Computed values

Task: estimate the PBEsol, for the best-conducting or the mean polarisation result for orthorhombic Sc₃Sb₂Se (Immm) (wavelength: 555, thickness: 200) (remark: above a zero of ε1 at 0.92 eV that is too damped to count).
Answer: energy ħω_pl of the lowest plasma resonance (highest-conductivity or mean polarisation) 16.32 eV

Task: estimate the DFT (r2SCAN) result for TiMoTc2 (Fm-3m).
Answer: shear modulus 126 GPa and Young's modulus E 326 GPa

Task: estimate the strained cells' levels (r²SCAN, without spin-orbit coupling) result for SnGe2O6 (C2/c).
Answer: deformation potential E_def of the valence band 1.3 eV

Q: What does DFT (r2SCAN) give for a (010) slab of monoclinic WZn₂O₄ (C2/c)?
A: The ionization energy is 6.07 eV.

Task: estimate the DFT-PBEsol result for tetragonal AuCdCuSiTe₄ (I-4) (temperature: 300) (remark: without scattering by electrons).
Answer: κL in the highest-conductivity direction (BTE, PBEsol, 300 K) 1.07 W/(m·K), average κL at 300 K without isotope scattering (PBEsol, phonon BTE) 1.00 W/(m·K), κ_lat (a axis, 300 K, PBEsol BTE) 1.07 W/(m·K), lattice thermal conductivity along the b axis at 300 K from the Boltzmann transport equation with PBEsol 1.07 W/(m·K) and κ_lat,c (300 K, BTE, PBEsol) 0.82 W/(m·K)

Task: estimate the r²SCAN+rVV10 result for Na2MgTe2 (Ibam).
Answer: mean atomic volume 30.6 A^3/atom

Task: estimate the Boltzmann equation in r²SCAN+U result for Cd3CoFe8O16 (P-4m2) (remark: without scattering by spins).
Answer: ratio of maximum to minimum directional lattice thermal conductivity at 300 K from the Boltzmann transport equation with r2SCAN+U 1.01, smallest principal value of the lattice thermal conductivity tensor at 300 K from the Boltzmann transport equation with r²SCAN+U 8.13 W/(m·K) and average lattice thermal conductivity at 300 K (r2SCAN+U) 8.20 W/(m·K)

Task: estimate the DFT (r2SCAN) result for tetragonal In₆IrBa (P4/mmm).
Answer: heat of formation -0.41 eV atom⁻¹

Task: estimate the r²SCAN+U+rVV10 result for Ni2(TeO3)Cl2 (P21/m).
Answer: magnetic moment 0.00 Bohr magnetons per atom

Q: What does r²SCAN, with independent particles give for BaSrMo2O6 (P4/mmm)?
A: The extinction coefficient k of the film at 365 nm is 0.08 and the film RI at 365 nm is 1.87.

Q: What does r²SCAN+U, with HSE06's ε∞ give for β-copper tetraborate?
A: The total (electronic + ionic) dielectric constant is 7.3.

Q: What does r²SCAN+rVV10 give for MgHg3S4 (P-43m)?
A: The calculated band gap Eg is 0.76 eV.

Task: estimate the DFT (r2SCAN) result for cubic BiNiHf (F-43m).
Answer: K0 117 GPa

Q: What does r²SCAN+rVV10 give for cubic Pd₃Y₃Sb₄ (I-43d)?
A: The heat of formation is -1.03 eV atom⁻¹.

Q: What does r²SCAN+rVV10 give for monoclinic Sc₂CaTe₄ (C2/m)?
A: The shear modulus is 24 GPa and the Young's modulus E is 59 GPa.

Q: What does r²SCAN, from the optical spectrum give for ZrSeBr (Pmmn)?
A: The plasma frequency of the Drude term is 3.81 eV.

Q: What does r²SCAN+U, with Gd³⁺ and U = 5 eV give for orthorhombic AlGd₃O₆ (Cmc2₁) (U: 5, valence: 3)?
A: The band gap calculated using r²SCAN+U with explicit 4f electrons is 4.67 eV.

Task: estimate the Boltzmann equation in r²SCAN result for monoclinic RuCdO₄ (P2/c) (remark: without scattering by spins).
Answer: lattice thermal conductivity anisotropy κ_max/κ_min at 300 K (r2SCAN) 3.24, smallest principal value of the lattice thermal conductivity tensor at 300 K calculated with the r²SCAN functional 1.22 W/(m·K) and average lattice thermal conductivity at 300 K from the Boltzmann transport equation with r2SCAN 2.37 W/(m·K)

Q: What does DFT (r2SCAN) give for a (021) slab of orthorhombic Os₃TaSc₂ (Cmmm)?
A: The E_surf is 2.85 J/m2.

Task: estimate the r²SCAN+rVV10, with PBEsol+U's ε∞ result for orthorhombic MnCd₃Te₄ (Pmm2).
Answer: total (electronic + ionic) dielectric constant 11.0

Task: estimate the hybrid DFT (HSE06) result for orthorhombic GaInN₂ (Pmc2₁).
Answer: mean atomic volume 13.3 A^3/atom

Task: estimate the DFT (r2SCAN) result for Ti5In4Al (P4/mmm) (remark: the magnetic order is undecided).
Answer: maximum local magnetic moment 0.90 μ_B, volume magnetization μ0M 0.00 T, unsigned degree of spin polarisation at EF 0.00 % and min(E_non-FM) − EFM -4 meV per magnetic atom

Task: estimate the hybrid DFT (HSE06) result for α-BiBO (C2).
Answer: calculated smallest direct band-gap energy Eg,dir 5.86 eV

Q: What does DFT (r2SCAN) give for a (20-1) slab of monoclinic Ga₆Mn₅ (C2/m)?
A: The WF is 4.25 eV.